Sr2CuF6 in Cmce, start: r²SCAN by DFT (r²SCAN) -> band gap of the r2SCAN run from which G0W0 starts 2.55 eV